DFT results

HSE06 run on monoclinic Ba2 S3 (Cm) finished: calculated band gap = 2.92 eV
GW (G₀W₀@r2SCAN) run on hexagonal N7 Sc1 Si4 Sr1 (P6_3mc) finished: calculated band gap = 4.98 eV
HSE06 run on trigonal Br6 Sr1 Tl1 U1 (P-31c) finished: calculated band gap = 3.02 eV
HSE06 run on monoclinic Cl6 K2 Ru1 (C2/m) finished: calculated band gap = 1.79 eV
HSE06 run on rhombohedral F12 K6 Tl1 (R-3) finished: calculated band gap = 3.15 eV
r2SCAN+U run on CuCrAsO6 (P42nm) finished: calculated band gap = 0.24 eV
HSE06 run on trigonal Cd2 Cs1 Rb1 Sb2 (P-3m1) finished: calculated band gap = 0.75 eV
HSE06 run on monoclinic Ag1 F9 Ni2 Rb3 (C2/m) finished: calculated band gap = 1.95 eV